First-principles data

| Crystal | Space group | Case | Functional | Remark | Surface energy [J/m2] |
|---|---|---|---|---|---|
| tantalum mononitride | I4<sub>1</sub>md, tetragonal | (110)-oriented surface, thickness t = 13.3 Å | MS0 | doubtful: it includes the strain energy of another functional's geometry | 3.05 |
| BaAg2GaGe | P4/nmm | (100) surface, 6.8 Å film | PET-OMAD-S (machine-learned potential) | - | 0.73 |